Computed values

Ru₂CoNi (P-6m2, hexagonal), (11-20) surface plane, 3.9 Å thick layer | PBEsol+SOC | density of states N(E) averaged over approximately EF ± 0.2 eV: 1.519 states/eV per atom | largest local magnetic moment (spin contribution): 1.686 μ_B | maximum on-site orbital magnetic moment (absolute value): 0.091 μ_B
Sn₂HgS₃ (I4/mmm, tetragonal), (100) surface plane, 5.9 Å thick layer | HSE06 | density of states N(E) averaged over approximately EF ± 0.2 eV: 0.266 states/eV per atom
YZrCo2 (P4/mmm), (110) surface, 9.0 Å film | HSE06 | density of states N(E) averaged over approximately EF ± 0.2 eV: 0.449 states/eV per atom
body-centered tetragonal Ga, (001) surface plane, 11.2 Å thick layer | LDA (remark: doubtful) | density of states N(E) averaged over approximately EF ± 0.2 eV: 0.322 states/eV per atom